compound	symmetry	system	functional	remark	mask ΔBF between two pitches [nm]	thickness for OD 3 at 193 nm [nm]	dense-line contrast of the mask [%]	optical constant n of the film at a wavelength of 193 nm
Rb2OsO5	I4mm	gap: HSE06	an index that was given by hand	with an index that was given by hand	11.0	88	100	3.70